Simulation summary

* monoclinic IrMgBr$_{6}$ (C2/m, no. 12): r²SCAN+rVV10 number of electrons in occupied 5d states per Ir atom 7.4, occupied Ir 5d band centre relative to the VBM -2.90 eV, number of electrons in occupied 4p states per Br atom 5.3, occupied Br 4p band centre relative to the VBM -2.27 eV
* CaRu2O6 (P-31m): r²SCAN largest local spin moment inside an integration sphere 1.43 μB
* monoclinic AcN$_{2}$O$_{6}$Br (C2/c, no. 15): r²SCAN + spin-orbit coupling valence-band spin-splitting energy 0.00 meV, k-linear spin-splitting coefficient of the valence band 0.00 eV Å, conduction band spin-splitting energy 0.00 meV, conduction-band spin-splitting coefficient α 0.00 eV Å
* monoclinic VAl$_{2}$S$_{4}$ (C2/m, no. 12): r²SCAN elastic shear modulus 47.6 GPa, Young's modulus E 120 GPa, ν 0.26, crystallographic density D$_{x}$ 3.21 g cm⁻³, bulk modulus under hydrostatic loading 81.9 GPa, elastic anisotropy index Aᵁ 0.73